DFT results

Task: estimate the r2SCAN ΔSCF with a full core hole result for NC–Si–S–Si–F dimers at +2% strain.
Answer: N 1s core-level shift -1.22 eV and Si 2p XPS shift of the right-hand atom 1.27 eV